Computed values

DFT (PBEsol) predicts that AuMgBi in P3m1 has a volume per atom of 23.2 Å³/atom.

HSE06 hybrid DFT gives monoclinic Cd₄Bi₃SbO₁₄ in C2/m, monoclinic a calculated Eg (direct) of 0.956 eV.

HSE06 hybrid DFT predicts that monoclinic CaSi₂O₅ in C2/c, monoclinic (on the lattice of CaGe2O5) has a calculated Eg (direct) of 5.794 eV.

SevenNet-0 (machine-learned potential) predicts that monoclinic NbSn₃S₅Se₃ in Cm, monoclinic has a bulk modulus B0 of 27 GPa.

RPA@r2SCAN gives monoclinic Li₃CrH₆ in C2/m, monoclinic an E_form of -0.26 eV per atom.

r2SCAN+rVV10 predicts that tetragonal GeBi₂Se₄ in I4̄m2, tetragonal has a volume per atom of 27.3 Å³/atom.

r2SCAN meta-GGA predicts that rhombohedral RbYIn₂Br₆ in R3, rhombohedral (on the lattice of RbYIn2Cl6) (remark: doubtful: it relaxed to a cell whose proportions differ from the given one's by over 8%) has an electron band mass of 0.88 m₀.

HSE12 predicts that hexagonal KSrSb in P6₃/mmc, hexagonal has a volume per atom of 35.3 Å³/atom.